First-principles data

With DFT-LDA, we obtain for tetragonal SiS2 (I-42d) (at 3 GPa) a calculated smallest direct gap of 2.719 eV.
With SCAN+rVV10, we obtain for α-TeO2 (P41212) (+2% biaxial strain in the (001) plane) a mean electron mass of 0.90 electron masses.